{"compound": "Cu3InAlBi3", "space_group": "P21/c", "method": "r2SCAN+rVV10", "formation energy [eV/atom]": -0.06}
{"compound": "AuNbSbTe₄", "space_group": "Pnma", "method": "r2SCAN+rVV10", "volume [Å³/atom]": 28.6}
{"compound": "Be₁₅SiB₂C₆", "space_group": "Imm2", "method": "r²SCAN", "density [g/cm³]": 2.47, "energy above competing phases [meV/atom]": 65, "cohesive energy [eV/atom]": 5.16}
{"compound": "SrRh₂Se₄", "space_group": "P2₁/m", "method": "r²SCAN", "net magnetic moment [μB/atom]": 0.00}
{"compound": "β-tin germanium", "method": "r²SCAN", "formation energy [eV/atom]": 0.36}
{"compound": "Mg₂Al₂O₅", "space_group": "R3̄m", "method": "r²SCAN", "net magnetic moment [μB/atom]": 0.00}
{"compound": "Pt₄Ge", "space_group": "Cmmm", "method": "r²SCAN", "formation energy [eV/atom]": -0.24}
{"compound": "NiIrO₄", "space_group": "Cmmm", "method": "r2SCAN+U", "density [g/cm³]": 8.41, "states at Fermi level [per eV per atom]": 0.25}
{"compound": "CoNiB", "space_group": "P4/mbm", "method": "r²SCAN", "volume [Å³/atom]": 8.6}
{"compound": "LiMg(SO4)F", "space_group": "Imma", "method": "r2SCAN+U", "density [g/cm³]": 2.82}
{"compound": "TiSn3O5", "space_group": "C2/m", "method": "r2SCAN+rVV10", "net magnetic moment [μB/atom]": 0.00}
{"compound": "Cs₂Hg₂TeS₂", "space_group": "Amm2", "method": "r2SCAN+rVV10", "shear modulus [GPa]": 5, "Young's modulus [GPa]": 14}
{"compound": "Zn3WO6", "space_group": "R3", "method": "PET-MAD, harmonic, on a structure that the potential relaxed and DFT didn't", "lowest optical phonon at Γ (negative if imaginary) by a learned potential [cm⁻¹]": 71, "highest phonon at Γ without the LO shift by a learned potential [cm⁻¹]": 805, "lowest phonon among the waves that double the cell (negative if imaginary) by a learned potential [cm⁻¹]": 56, "most imaginary phonon (negative, or 0 if there is none) by a learned potential [cm⁻¹]": 0, "top of the phonon spectrum by a learned potential [cm⁻¹]": 830, "mean phonon frequency by a learned potential [cm⁻¹]": 332}
{"compound": "Mn₄Co₄Ni", "space_group": "P3̄m1", "method": "r²SCAN", "shear modulus [GPa]": 58, "Young's modulus [GPa]": 154}
{"compound": "ordered Zr₀.₅Ti₀.₅O₂", "space_group": "C2/c", "method": "r²SCAN", "density [g/cm³]": 5.29, "energy above competing phases [meV/atom]": -3, "cohesive energy [eV/atom]": 7.16, "lab value": "Zr0.5Ti0.5O2 (orthorhombic, Pbcn): density 5.15 g/cm³ (theoretical density from unit cell)"}
{"compound": "CaLa₂IrO₆", "space_group": "P2₁/m", "method": "r2SCAN+rVV10", "remark": "the magnetic order is undecided", "largest atomic moment [μB]": 0.45, "magnetisation [T]": 0.00, "size of the spin polarisation at Fermi level [%]": 0.00, "lead of parallel spins over the best other order [meV per magnetic atom]": -2}
{"compound": "Nb3N", "space_group": "P21/m", "method": "r²SCAN", "net magnetic moment [μB/atom]": 0.00}
{"compound": "LaCr₃Sn", "space_group": "Pmma", "method": "r²SCAN", "volume [Å³/atom]": 20.6}
{"compound": "MgNi3P2", "space_group": "C2/m", "method": "r²SCAN", "volume [Å³/atom]": 12.5}
{"compound": "cesium auride oxide", "space_group": "P6₃/mmc", "method": "r2SCANh", "formation energy [eV/atom]": -0.83}
{"compound": "TiV₅Ga₂", "space_group": "R3m", "system": "double counting: fixed, bands: pbesol, kelvin: 600", "method": "PBEsol+DMFT at 600 K with a fixed double counting, paramagnetic", "paramagnet's gap by DMFT [eV]": 0.0, "mass enhancement by DMFT": 1.35, "electronic heat capacity coefficient γ by DMFT, per formula unit [mJ/(mol K²)]": 19.3, "paramagnet's largest lasting local moment along one axis by DMFT [μB]": 0.42, "largest instantaneous local moment along one axis by DMFT [μB]": 2.02}
{"compound": "BaMn₃Se₄", "space_group": "Cm", "method": "r²SCAN", "theoretical band gap [eV]": 1.72}
{"compound": "CuHfF2", "space_group": "P2", "method": "r²SCAN", "density [g/cm³]": 9.07, "energy above competing phases [meV/atom]": 126, "cohesive energy [eV/atom]": 5.49, "states at Fermi level [per eV per atom]": 0.17}
{"compound": "bismuth oxyfluoride", "space_group": "I4̄", "method": "r²SCAN", "density [g/cm³]": 7.11, "cohesive energy [eV/atom]": 3.82, "lab value": "BiOF (E0_1 type, P4/nmm): density 9.1 g/cm³"}